Simulation summary

According to PBEsol, La2O6ScY (space group Cm) (remark: doubtful: it includes the strain energy of another functional's geometry) has a mixing energy relative to LaYO3 and LaScO3 in the C2/m structure of 35.76 meV atom⁻¹.